Calculated properties

crystal & symmetry & system & functional & result \\
\hline
Al2PSb & Ama2 & - & HSE06 & density 3.495 g/cm³; mean distance to the nearest neighbour 2.442 Å; lattice constant a 8.225 Å; lattice constant b 8.240 Å; lattice constant c 11.59 Å \\
LiPtPd₂ & P4/mmm, no. 123 & lattice parameters set to MgPtPd₂ values & LDA+SOC & density of states within about 0.2 eV of the Fermi level 0.916 states/eV per atom; mean Fermi velocity 3.265 10⁵ m/s \\